Relaxed structures from a DFT study of these cases:
- an N dangling bond (backed by three Ga) with added F near the interface of Si3N4 on the polar faces of GaN
- an N dangling bond (backed by three Ga) near the interface of Si3N4 on the polar faces of GaN

They can include metastable forms and reference structures, such as a clean host or a free molecule. Learned potentials proposed many of the starting structures, and made any amorphous part.

A periodic cell (FGa75H20N146Si50, charge -2), relaxed in r2SCAN:
292
Lattice="11.4786 0 0 -0.4415 11.4701 0 -0.2932 -0.2245 23.9293" pbc="T T T"
H 7.228 10.321 0.037
N 10.169 1.25 0.457
N 0.038 6.631 0.544
N 9.188 4.412 0.695
N 7.006 1.978 0.826
N 6.139 4.993 0.772
N 10.571 9.652 0.835
N 4.336 11.103 0.803
N 1.708 0.468 0.936
N 3.853 2.73 0.858
N 0.765 3.585 0.855
N 3.063 5.788 0.89
N 8.318 7.369 0.933
N 5.28 8.091 0.911
N 2.188 8.87 0.862
N 7.438 10.417 1.022
Ga 8.761 2.496 1.254
Ga 10.159 7.929 1.306
Ga 0.798 10.188 1.333
Ga 9.3 10.918 1.262
Ga 0.404 1.692 1.377
Ga 5.703 3.184 1.416
Ga 10.954 4.905 1.421
Ga 4.761 6.277 1.418
Ga 1.783 7.053 1.36
Ga 6.558 0.278 1.465
Ga 3.4 0.909 1.475
Ga 2.586 4.093 1.472
Ga 7.861 5.583 1.458
Ga 3.923 9.353 1.5
Ga 7.023 8.631 1.563
N 8.8 2.518 3.285
N 10.971 4.842 3.35
N 10.105 7.837 3.333
N 9.21 10.957 3.321
N 6.541 0.206 3.424
N 3.495 0.963 3.433
N 0.352 1.759 3.365
N 5.66 3.273 3.384
N 2.574 4.01 3.423
N 7.877 5.558 3.387
N 4.82 6.326 3.397
N 1.696 7.097 3.363
N 3.922 9.373 3.428
N 0.841 10.139 3.393
N 7.009 8.621 3.476
Ga 10.539 9.657 3.92
Ga 1.688 0.455 3.97
Ga 10.09 1.236 3.995
Ga 7.02 2.005 3.96
Ga 3.907 2.745 4.036
Ga 0.802 3.519 4.002
Ga 9.215 4.278 3.98
Ga 6.109 5.041 4.021
Ga 3.025 5.819 3.979
Ga -0.054 6.617 4.016
Ga 8.365 7.345 4.016
Ga 2.123 8.877 4.019
Ga 7.473 10.438 4.009
Ga 5.239 8.094 4.059
Ga 4.353 11.164 4.065
N 7.007 1.993 5.943
N 9.214 4.281 5.943
N 10.528 9.652 5.931
N 1.69 0.468 5.97
N 10.092 1.231 5.974
N 3.903 2.751 5.993
N 0.809 3.518 5.967
N 6.115 5.037 5.971
N 3.022 5.81 5.955
N -0.063 6.585 5.976
N 8.34 7.348 5.971
N 5.227 8.099 6.002
N 2.135 8.876 5.983
N 7.451 10.417 5.975
N 4.344 11.163 6.017
Ga 6.561 0.212 6.602
Ga 3.443 0.969 6.622
Ga 0.381 1.735 6.622
Ga 8.764 2.496 6.587
Ga 5.674 3.248 6.594
Ga 2.576 4.03 6.602
Ga 10.979 4.795 6.592
Ga 7.884 5.559 6.564
Ga 4.782 6.304 6.599
Ga 1.712 7.091 6.595
Ga 10.105 7.889 6.591
Ga 7.004 8.629 6.578
Ga 3.893 9.374 6.615
Ga 0.804 10.156 6.603
Ga 9.221 10.91 6.601
N 8.753 2.496 8.546
N 7.874 5.565 8.507
N 1.713 7.089 8.544
N 6.989 8.627 8.529
N 6.543 0.195 8.57
N 3.441 0.968 8.586
N 0.384 1.728 8.606
N 5.661 3.237 8.551
N 2.572 4.02 8.567
N 10.988 4.79 8.55
N 4.782 6.288 8.552
N 10.104 7.906 8.554
N 3.886 9.357 8.56
N 0.811 10.149 8.593
N 9.21 10.907 8.576
Ga 9.2 4.3 9.126
Ga -0.06 6.602 9.138
Ga 8.33 7.355 9.118
Ga 5.226 8.082 9.143
Ga 10.081 1.224 9.195
Ga 6.986 1.979 9.191
Ga 3.891 2.75 9.221
Ga 0.828 3.513 9.244
Ga 6.122 5.017 9.158
Ga 3.007 5.801 9.204
Ga 2.126 8.862 9.225
Ga 7.44 10.397 9.189
Ga 4.312 11.141 9.18
Ga 1.701 0.44 9.285
Ga 10.542 9.68 9.283
N 9.189 4.334 11.05
N 8.333 7.372 11.035
N 10.053 1.235 11.138
N 6.13 4.979 11.11
N -0.069 6.631 11.06
N 5.23 8.042 11.08
N 4.266 11.089 11.118
N 6.981 1.956 11.16
N 3.886 2.754 11.178
N 0.819 3.522 11.243
N 2.994 5.798 11.151
N 2.133 8.831 11.186
N 7.419 10.389 11.161
N 1.707 0.421 11.272
N 10.546 9.738 11.325
Ga 6.465 0.15 11.721
Ga 8.764 2.558 11.693
Ga 10.951 4.862 11.651
Ga 7.862 5.615 11.71
Ga 4.787 6.246 11.711
Ga 10.079 7.892 11.733
Ga 6.983 8.58 11.703
Ga 5.657 3.213 11.784
Ga 1.664 7.049 11.823
Ga 3.918 9.277 11.761
Ga 3.478 0.959 11.87
Ga 0.341 1.705 11.856
Ga 2.593 4.048 11.932
Ga 9.117 10.992 11.876
Ga 0.92 10.098 12.031
H 3.74 1.109 13.447
H 0.197 1.512 13.392
N 8.927 2.937 13.542
N 6.089 -0.015 13.55
N 10.777 5.183 13.579
N 8.062 5.753 13.624
N 4.996 6.088 13.605
N 9.972 7.8 13.627
N 6.958 8.26 13.586
N 1.383 7.115 13.741
N 4.037 8.667 13.748
N 2.936 4.262 13.805
N 9.014 -0.027 13.934
N 5.565 3.123 13.872
H -0.032 4.52 14.004
N 1.556 9.799 13.976
H 6.536 3.373 14.096
Si 9.135 4.556 14.078
Si 8.372 7.396 14.143
H 4.24 9.6 14.139
Si 5.47 7.598 14.203
Si -0.237 6.819 14.262
Si 4.539 4.638 14.367
H 0.439 2.646 14.451
Si 2.363 8.319 14.508
H 9.316 10.951 14.488
Si 5.586 1.313 14.587
Si 6.945 11.156 14.625
Si 8.824 1.699 14.704
N 0.538 3.391 15.146
N 7.247 1.359 15.275
Si 2.161 3.892 15.278
Si 0.894 10.575 15.283
N 1.518 0.786 15.509
N 9.188 4.309 15.743
N 10.671 10.626 15.675
N 8.424 7.812 15.842
N 4.641 0.445 15.904
N 10.09 1.823 15.881
N 3.348 2.722 15.856
N 5.654 7.64 15.91
N 6.564 10.15 15.923
N -0.411 6.757 15.999
N 4.688 4.819 16.093
Si 10.6 3.441 16.174
N 2.772 8.027 16.187
Si -0.118 0.786 16.275
Si 3.005 1.161 16.297
H 9.028 5.093 16.362
N 1.939 5.239 16.401
Si 7.009 8.562 16.446
Si 9.773 7.551 16.871
Si 4.333 7.923 16.912
N 1.277 10.005 16.935
Si 5.246 10.85 16.93
Si 4.519 3.329 16.99
H 6.424 2.067 17.071
Si 3.428 5.379 17.221
Si 0.484 5.738 17.155
Si -0.378 10.192 17.321
N 4.222 9.567 17.547
N 11.064 4.187 17.609
N 5.69 2.366 17.718
Si 2.481 9.162 17.717
H 6.814 6.003 17.813
N 2.595 1.328 17.945
N 10.228 8.896 17.86
N -0.168 0.327 17.973
N 6.823 0.117 18.15
N 9.391 6.404 18.072
N 4.05 6.684 18.11
N 3.478 3.98 18.206
N 7.062 8.749 18.15
H 2.122 0.561 18.404
N 0.593 6.746 18.573
H 8.71 2.118 18.778
Si 7.922 5.958 18.781
Si 7.332 10.358 18.864
Si 2.675 2.701 18.969
N 9.659 2.182 19.133
Si 10.062 3.858 19.06
Si 5.893 1.278 19.157
N 8.353 4.399 19.336
Si 10.38 0.646 19.43
Si 10.561 6.501 19.369
N 2.113 8.83 19.434
N 8.926 10.673 19.445
Si 10.027 9.269 19.546
Si 6.499 8.101 19.731
Si 4.268 6.274 19.843
N 5.008 -0.052 19.949
Si 1.591 7.265 19.949
N 1.303 3.011 19.99
N 3.826 2.257 20.134
N 10.93 4.963 20.067
N 5.414 4.882 20.172
N 7.49 6.819 20.228
N 2.549 5.847 20.276
N 9.862 7.763 20.289
N 4.903 7.902 20.289
N 6.642 9.739 20.314
N -0.103 9.973 20.25
N 6.409 2.469 20.372
Si 7.108 4.037 20.445
N 2.139 0.301 20.557
Si 1.124 4.642 20.622
Si 3.774 0.671 20.832
Si 4.893 3.342 20.769
Si 4.825 9.765 20.818
Si 1.601 10.045 20.856
H -0.525 10.577 20.963
Si 1.135 1.57 21.091
N 10.987 0.934 21.154
N 0.652 7.344 21.523
Si 8.683 7.345 21.464
H 0.093 8.193 21.499
N 3.27 9.942 21.654
Si 7.289 10.073 21.924
N 8.402 0.263 22.151
N 7.364 4.299 22.183
N 0.772 4.831 22.329
N 8.139 8.676 22.311
N 4.518 3.638 22.426
N 9.546 6.011 22.358
F 0.969 9.908 22.396
N 5.601 10.18 22.431
H 7.592 0.788 22.5
N 4.106 0.948 22.502
Si 9.828 1.245 22.514
N 10.128 3.035 22.534
N 1.679 2.304 22.566
H 5.496 6.12 22.568
Si -0.17 6.239 22.657
Si 8.975 4.389 22.845
Si 5.788 4.724 22.95
Si 4.111 10.837 22.975
Si 3.434 2.401 23.064
Si 0.384 3.357 23.06
H 5.027 7.925 23.821
H 1.908 8.691 23.769
H 7.964 7.32 23.852

A periodic cell (FGa75H20N146Si50, charge -1, net moment 1 μB), relaxed in r2SCAN:
292
Lattice="11.4786 0 0 -0.4415 11.4701 0 -0.2932 -0.2245 23.9293" pbc="T T T"
H 7.181 10.337 0.029
N 10.167 1.25 0.453
N 0.035 6.637 0.543
N 9.186 4.416 0.694
N 7 1.978 0.82
N 6.132 4.991 0.767
N 4.328 11.101 0.801
N 1.7 0.473 0.918
N 3.85 2.73 0.853
N 0.764 3.583 0.85
N 3.058 5.786 0.88
N 8.303 7.361 0.924
N 5.273 8.087 0.899
N 2.184 8.865 0.852
N 10.543 9.65 0.963
N 7.416 10.417 1.012
Ga 8.748 2.51 1.252
Ga 10.134 7.838 1.325
Ga 9.226 10.992 1.286
Ga 0.4 1.7 1.377
Ga 5.696 3.185 1.413
Ga 10.953 4.888 1.422
Ga 4.756 6.272 1.414
Ga 1.785 7.045 1.364
Ga 0.866 10.203 1.356
Ga 6.537 0.286 1.468
Ga 3.4 0.917 1.466
Ga 2.586 4.093 1.47
Ga 7.845 5.569 1.459
Ga 3.927 9.351 1.497
Ga 7.008 8.629 1.556
N 8.796 2.515 3.279
N 10.966 4.841 3.346
N 10.102 7.844 3.315
N 9.212 10.951 3.301
N 6.535 0.206 3.421
N 3.485 0.959 3.423
N 0.349 1.757 3.357
N 5.655 3.27 3.379
N 2.57 4.009 3.417
N 7.873 5.557 3.384
N 4.815 6.325 3.39
N 1.692 7.096 3.357
N 3.914 9.371 3.421
N 0.822 10.131 3.371
N 7.003 8.62 3.465
Ga 1.683 0.461 3.976
Ga 10.087 1.245 3.997
Ga 7.014 2.007 3.964
Ga 3.902 2.743 4.036
Ga 0.801 3.52 4.005
Ga 9.21 4.276 3.984
Ga 6.101 5.038 4.023
Ga 3.023 5.815 3.983
Ga -0.052 6.61 4.018
Ga 8.35 7.341 4.017
Ga 2.122 8.869 4.02
Ga 10.53 9.655 3.956
Ga 7.457 10.434 4.009
Ga 5.23 8.091 4.059
Ga 4.346 11.163 4.066
N 7.003 1.991 5.939
N 9.211 4.279 5.939
N 10.523 9.65 5.931
N 1.684 0.462 5.961
N 10.087 1.226 5.965
N 3.898 2.748 5.988
N 0.805 3.516 5.963
N 6.11 5.036 5.967
N 3.017 5.809 5.952
N -0.07 6.586 5.968
N 8.338 7.347 5.961
N 5.223 8.098 5.996
N 2.127 8.878 5.974
N 7.45 10.416 5.965
N 4.339 11.162 6.011
Ga 6.556 0.211 6.604
Ga 3.44 0.968 6.625
Ga 0.376 1.733 6.624
Ga 8.758 2.495 6.59
Ga 5.669 3.247 6.597
Ga 2.572 4.028 6.605
Ga 10.975 4.793 6.595
Ga 7.879 5.556 6.566
Ga 4.779 6.303 6.603
Ga 1.708 7.089 6.597
Ga 10.099 7.884 6.6
Ga 6.999 8.627 6.58
Ga 3.889 9.373 6.616
Ga 0.802 10.155 6.616
Ga 9.213 10.911 6.611
N 8.751 2.494 8.543
N 5.659 3.236 8.548
N 10.985 4.79 8.546
N 7.871 5.564 8.503
N 1.71 7.088 8.54
N 6.987 8.626 8.524
N 6.54 0.192 8.566
N 3.437 0.965 8.582
N 0.381 1.726 8.6
N 2.57 4.018 8.564
N 4.779 6.287 8.55
N 10.101 7.904 8.553
N 3.883 9.355 8.556
N 0.808 10.147 8.592
N 9.207 10.906 8.574
Ga 9.197 4.299 9.128
Ga -0.062 6.6 9.142
Ga 8.326 7.353 9.122
Ga 5.223 8.081 9.145
Ga 10.079 1.224 9.198
Ga 6.984 1.977 9.193
Ga 3.889 2.748 9.223
Ga 0.826 3.511 9.246
Ga 6.119 5.016 9.161
Ga 3.004 5.799 9.206
Ga 2.124 8.859 9.229
Ga 7.436 10.396 9.194
Ga 4.309 11.139 9.182
Ga 1.698 0.439 9.288
Ga 10.539 9.678 9.291
N 9.188 4.333 11.048
N 8.332 7.371 11.036
N 10.052 1.234 11.138
N 6.129 4.978 11.11
N -0.07 6.629 11.06
N 5.23 8.041 11.079
N 4.265 11.087 11.117
N 6.98 1.954 11.158
N 3.885 2.751 11.177
N 0.818 3.52 11.241
N 2.993 5.796 11.15
N 2.132 8.829 11.185
N 7.418 10.387 11.161
N 1.704 0.419 11.269
N 10.544 9.736 11.324
Ga 6.464 0.149 11.723
Ga 8.762 2.557 11.695
Ga 10.95 4.86 11.654
Ga 7.86 5.614 11.713
Ga 4.786 6.244 11.712
Ga 10.078 7.891 11.736
Ga 6.982 8.579 11.706
Ga 5.656 3.211 11.785
Ga 1.664 7.046 11.826
Ga 3.918 9.276 11.764
Ga 3.475 0.957 11.872
Ga 0.34 1.703 11.857
Ga 2.593 4.046 11.934
Ga 9.115 10.992 11.88
Ga 0.919 10.096 12.032
H 3.728 1.103 13.447
H 0.196 1.511 13.393
N 8.927 2.936 13.543
N 6.092 -0.015 13.552
N 10.778 5.182 13.58
N 8.063 5.753 13.624
N 4.998 6.087 13.605
N 9.974 7.799 13.628
N 6.96 8.261 13.589
N 1.385 7.114 13.743
N 4.039 8.666 13.749
N 2.941 4.259 13.805
N 9.017 -0.029 13.933
N 5.569 3.121 13.872
H -0.03 4.52 14.005
N 1.559 9.798 13.973
H 6.54 3.371 14.093
Si 9.136 4.555 14.079
Si 8.374 7.395 14.144
H 4.242 9.6 14.139
Si 5.472 7.597 14.204
Si -0.235 6.819 14.262
Si 4.544 4.636 14.367
H 0.442 2.649 14.453
Si 2.365 8.318 14.508
H 9.319 10.95 14.486
Si 5.594 1.314 14.59
Si 6.949 11.154 14.625
Si 8.827 1.698 14.705
N 0.542 3.391 15.149
N 7.252 1.356 15.279
Si 2.166 3.89 15.278
Si 0.899 10.577 15.279
N 1.524 0.788 15.507
N 9.19 4.309 15.745
N 10.675 10.629 15.67
N 8.427 7.811 15.844
N 4.646 0.445 15.906
N 10.093 1.824 15.883
N 3.354 2.723 15.86
N 5.657 7.639 15.912
N 6.569 10.15 15.927
N -0.407 6.757 16.001
N 4.697 4.818 16.094
Si 10.603 3.443 16.174
N 2.775 8.028 16.189
Si -0.112 0.789 16.269
Si 3.01 1.16 16.296
H 9.025 5.093 16.362
N 1.946 5.238 16.402
Si 7.012 8.561 16.446
Si 9.776 7.551 16.87
Si 4.336 7.924 16.912
N 1.281 10.008 16.933
Si 5.25 10.848 16.929
Si 4.527 3.328 16.991
H 6.428 2.063 17.073
Si 3.436 5.378 17.219
Si 0.491 5.739 17.152
Si -0.374 10.193 17.313
N 11.067 4.19 17.611
N 4.227 9.567 17.551
N 5.697 2.363 17.722
Si 2.485 9.165 17.713
N 2.6 1.325 17.946
H 6.806 6.024 17.851
N 10.234 8.898 17.86
N -0.164 0.327 17.97
N 9.392 6.409 18.078
N 4.054 6.684 18.112
N 6.829 0.112 18.156
N 3.487 3.981 18.209
N 7.067 8.749 18.154
H 2.12 0.56 18.4
N 0.602 6.745 18.572
H 8.728 2.12 18.727
Si 7.929 5.97 18.801
Si 7.341 10.356 18.866
Si 2.68 2.701 18.963
N 9.657 2.186 19.134
Si 10.067 3.863 19.06
Si 5.902 1.274 19.158
N 8.359 4.408 19.347
Si 10.382 0.652 19.418
Si 10.57 6.501 19.364
N 2.119 8.833 19.438
Si 10.04 9.274 19.543
N 8.935 10.675 19.45
Si 6.503 8.103 19.727
Si 4.272 6.273 19.84
Si 1.601 7.266 19.944
N 5.017 -0.058 19.96
N 1.31 3.011 19.989
N 3.829 2.257 20.134
N 10.937 4.966 20.071
N 5.423 4.886 20.177
N 2.555 5.846 20.279
N 7.502 6.839 20.255
N 9.882 7.766 20.288
N 4.908 7.903 20.29
N 6.659 9.733 20.326
N -0.095 9.972 20.262
N 6.412 2.468 20.376
Si 7.112 4.033 20.444
N 2.147 0.297 20.566
Si 1.134 4.644 20.617
Si 3.781 0.675 20.829
Si 4.896 3.344 20.764
Si 4.828 9.756 20.821
Si 1.606 10.041 20.862
H -0.518 10.591 20.96
N 10.99 0.94 21.149
Si 1.142 1.571 21.085
N 0.664 7.348 21.528
Si 8.708 7.361 21.464
H 0.098 8.192 21.487
N 3.275 9.926 21.668
Si 7.304 10.097 21.923
N 8.399 0.285 22.146
N 7.367 4.3 22.185
N 0.78 4.832 22.329
N 8.218 8.726 22.331
N 4.518 3.639 22.422
N 9.551 6.022 22.364
F 0.964 9.91 22.414
N 5.614 10.176 22.439
H 7.586 0.818 22.475
N 4.111 0.946 22.503
Si 9.829 1.262 22.491
N 10.13 3.041 22.536
N 1.682 2.302 22.566
H 5.5 6.126 22.569
Si -0.162 6.237 22.643
Si 8.974 4.396 22.84
Si 5.787 4.725 22.941
Si 4.115 10.835 22.971
Si 3.437 2.402 23.057
Si 0.39 3.357 23.053
H 7.952 7.296 23.842
H 5.014 7.92 23.808
H 1.912 8.685 23.759

A periodic cell (FGa75H20N146Si50, net moment 2 μB), relaxed in r2SCAN:
292
Lattice="11.4786 0 0 -0.4415 11.4701 0 -0.2932 -0.2245 23.9293" pbc="T T T"
H 7.239 10.299 0.03
N 10.177 1.24 0.444
N 0.043 6.629 0.546
N 9.19 4.41 0.688
N 7.004 1.972 0.8
N 3.854 2.723 0.848
N 6.14 4.989 0.765
N 10.57 9.644 0.793
N 4.336 11.097 0.795
N 0.761 3.586 0.852
N 3.069 5.78 0.867
N 8.317 7.363 0.932
N 5.283 8.086 0.902
N 2.2 8.858 0.856
N 7.443 10.407 1.014
N 1.702 0.466 1.057
Ga 8.748 2.499 1.258
Ga 10.151 7.923 1.311
Ga 9.299 10.907 1.268
Ga 0.333 1.754 1.403
Ga 5.717 3.187 1.417
Ga 10.948 4.911 1.429
Ga 4.763 6.272 1.419
Ga 1.793 7.035 1.368
Ga 0.786 10.095 1.358
Ga 6.578 0.274 1.463
Ga 3.488 0.928 1.496
Ga 2.591 4.097 1.475
Ga 7.858 5.579 1.462
Ga 3.938 9.341 1.506
Ga 7.021 8.624 1.569
N 8.806 2.514 3.275
N 10.974 4.838 3.347
N 10.111 7.842 3.322
N 9.217 10.953 3.308
N 6.544 0.206 3.413
N 3.487 0.958 3.422
N 0.364 1.747 3.352
N 5.663 3.268 3.375
N 2.577 4.009 3.415
N 7.88 5.555 3.383
N 4.821 6.323 3.389
N 1.7 7.099 3.356
N 3.927 9.372 3.424
N 0.849 10.154 3.366
N 7.012 8.619 3.474
Ga 10.536 9.656 3.935
Ga 1.693 0.456 4.018
Ga 10.084 1.23 4.001
Ga 7.023 2.003 3.969
Ga 3.912 2.753 4.043
Ga 0.809 3.527 4.01
Ga 9.216 4.276 3.987
Ga 6.111 5.04 4.025
Ga 3.03 5.819 3.99
Ga -0.051 6.616 4.02
Ga 8.368 7.343 4.02
Ga 2.135 8.873 4.023
Ga 7.474 10.434 4.013
Ga 5.244 8.088 4.065
Ga 4.364 11.156 4.072
N 7.011 1.992 5.938
N 9.217 4.279 5.939
N 10.537 9.654 5.923
N 1.693 0.467 5.977
N 10.098 1.231 5.965
N 3.905 2.748 5.987
N 0.812 3.515 5.961
N 6.117 5.037 5.967
N 3.024 5.809 5.953
N -0.061 6.586 5.97
N 8.344 7.348 5.966
N 5.229 8.099 5.999
N 2.134 8.88 5.974
N 7.456 10.418 5.969
N 4.346 11.166 6.01
Ga 6.566 0.212 6.608
Ga 3.451 0.971 6.636
Ga 0.38 1.738 6.636
Ga 8.767 2.497 6.592
Ga 5.678 3.249 6.599
Ga 2.579 4.03 6.608
Ga 10.981 4.796 6.596
Ga 7.887 5.559 6.568
Ga 4.786 6.304 6.605
Ga 1.714 7.091 6.598
Ga 10.107 7.887 6.596
Ga 7.007 8.628 6.582
Ga 3.896 9.373 6.618
Ga 0.807 10.152 6.621
Ga 9.223 10.91 6.606
N 8.756 2.496 8.544
N 5.664 3.238 8.549
N 10.99 4.791 8.548
N 7.877 5.566 8.505
N 1.715 7.091 8.54
N 6.992 8.628 8.526
N 6.545 0.196 8.568
N 3.444 0.969 8.587
N 0.387 1.729 8.606
N 2.575 4.02 8.565
N 4.784 6.289 8.552
N 10.107 7.908 8.551
N 3.889 9.359 8.557
N 0.815 10.151 8.596
N 9.214 10.909 8.572
Ga 9.202 4.3 9.129
Ga -0.058 6.604 9.14
Ga 8.332 7.356 9.121
Ga 5.229 8.084 9.145
Ga 10.083 1.225 9.199
Ga 6.989 1.979 9.194
Ga 3.895 2.753 9.225
Ga 0.83 3.515 9.248
Ga 6.125 5.019 9.16
Ga 3.009 5.803 9.205
Ga 2.13 8.861 9.228
Ga 7.442 10.397 9.19
Ga 4.316 11.141 9.183
Ga 1.704 0.443 9.291
Ga 10.543 9.68 9.287
N 8.334 7.375 11.037
N 10.057 1.237 11.14
N 9.191 4.334 11.051
N 6.132 4.982 11.109
N -0.068 6.634 11.061
N 5.233 8.044 11.081
N 4.268 11.091 11.118
N 6.984 1.958 11.162
N 3.889 2.757 11.179
N 0.821 3.524 11.243
N 2.996 5.8 11.15
N 2.136 8.832 11.185
N 7.422 10.39 11.16
N 1.712 0.427 11.276
N 10.548 9.74 11.323
Ga 10.952 4.864 11.649
Ga 6.468 0.151 11.718
Ga 8.766 2.558 11.696
Ga 7.863 5.617 11.707
Ga 4.788 6.248 11.709
Ga 10.08 7.896 11.732
Ga 6.985 8.583 11.705
Ga 5.661 3.217 11.782
Ga 1.666 7.05 11.821
Ga 3.92 9.279 11.759
Ga 3.486 0.964 11.868
Ga 0.343 1.709 11.858
Ga 2.594 4.051 11.929
Ga 9.118 10.995 11.872
Ga 0.921 10.101 12.018
H 0.198 1.519 13.396
N 6.085 -0.021 13.547
H 3.776 1.127 13.452
N 8.934 2.936 13.548
N 10.777 5.187 13.58
N 8.062 5.755 13.623
N 4.995 6.09 13.605
N 9.971 7.805 13.629
N 6.958 8.265 13.593
N 1.383 7.12 13.743
N 2.935 4.262 13.804
N 4.038 8.668 13.752
N 9.008 -0.021 13.937
N 5.563 3.128 13.872
H -0.029 4.526 14
N 1.562 9.806 13.966
H 6.533 3.376 14.101
Si 9.134 4.557 14.075
Si 8.372 7.395 14.137
H 4.243 9.604 14.134
Si 5.468 7.598 14.2
Si -0.237 6.823 14.253
H 0.427 2.655 14.448
Si 4.538 4.64 14.363
Si 2.364 8.324 14.501
H 9.31 10.954 14.482
Si 5.572 1.314 14.567
Si 6.939 11.16 14.62
Si 8.816 1.699 14.709
N 0.533 3.389 15.154
N 7.235 1.36 15.274
Si 2.158 3.892 15.271
Si 0.899 10.588 15.26
N 1.517 0.796 15.509
N 9.184 4.314 15.744
N 10.67 10.64 15.655
N 8.423 7.808 15.847
N 4.63 0.446 15.9
N 10.079 1.824 15.905
N 3.344 2.73 15.863
N 5.651 7.639 15.914
N 6.559 10.154 15.923
N -0.411 6.761 16
N 4.688 4.826 16.096
Si 10.594 3.446 16.173
N 2.767 8.033 16.192
Si -0.113 0.797 16.27
Si 3.005 1.166 16.293
H 9.017 5.104 16.35
N 1.938 5.241 16.398
Si 7.005 8.566 16.433
Si 9.773 7.548 16.86
Si 4.33 7.926 16.91
N 1.272 10.01 16.919
Si 5.232 10.852 16.912
Si 4.516 3.336 16.988
H 6.404 2.062 17.06
Si 0.488 5.74 17.14
Si 3.427 5.384 17.213
Si -0.382 10.19 17.275
N 11.06 4.198 17.612
N 4.219 9.57 17.557
N 5.683 2.368 17.718
Si 2.478 9.171 17.698
H 6.808 6.028 17.844
N 2.585 1.33 17.945
N 10.233 8.905 17.854
N -0.168 0.301 17.986
N 6.807 0.123 18.14
N 9.4 6.43 18.099
N 4.037 6.69 18.114
N 7.072 8.756 18.146
N 3.476 3.989 18.214
H 2.102 0.564 18.393
N 0.604 6.752 18.566
H 8.75 2.123 18.663
Si 7.933 5.959 18.789
Si 7.31 10.371 18.845
Si 2.668 2.706 18.958
Si 5.888 1.277 19.145
N 9.652 2.19 19.128
Si 10.068 3.865 19.057
N 8.358 4.405 19.344
Si 10.367 0.662 19.42
Si 10.591 6.492 19.365
N 2.077 8.854 19.443
N 8.907 10.691 19.432
Si 9.977 9.31 19.497
Si 6.509 8.122 19.716
Si 4.274 6.271 19.834
Si 1.597 7.269 19.933
N 5 -0.057 19.952
N 1.303 3.004 20.006
N 3.81 2.262 20.137
N 10.938 4.966 20.074
N 5.428 4.889 20.171
N 7.549 6.87 20.235
N 2.549 5.856 20.29
N 9.856 7.794 20.282
N 4.923 7.893 20.286
N 6.645 9.753 20.31
N 6.398 2.462 20.369
Si 7.113 4.016 20.442
N -0.169 9.902 20.384
N 2.124 0.275 20.543
Si 1.134 4.64 20.628
Si 3.763 0.678 20.81
Si 4.89 3.347 20.757
Si 4.828 9.765 20.812
Si 1.63 10.033 20.889
N 10.977 0.915 21.136
Si 1.123 1.552 21.081
H -0.626 10.327 21.195
N 0.609 7.333 21.506
Si 8.686 7.359 21.517
H 0.084 8.199 21.528
N 3.275 9.902 21.667
Si 7.287 10.096 21.919
N 8.391 0.281 22.143
N 7.362 4.297 22.176
N 0.777 4.819 22.334
N 8.166 8.716 22.319
N 4.511 3.632 22.416
N 9.547 6.016 22.362
F 0.993 9.961 22.449
N 5.605 10.182 22.426
H 7.582 0.808 22.494
N 4.074 0.927 22.492
Si 9.818 1.247 22.503
N 10.124 3.029 22.522
N 1.651 2.246 22.591
H 5.491 6.117 22.561
Si -0.171 6.222 22.675
Si 8.966 4.385 22.844
Si 5.784 4.722 22.945
Si 4.116 10.827 22.968
Si 3.438 2.395 23.055
Si 0.373 3.345 23.057
H 5.029 7.918 23.812
H 1.929 8.672 23.765
H 7.953 7.307 23.854
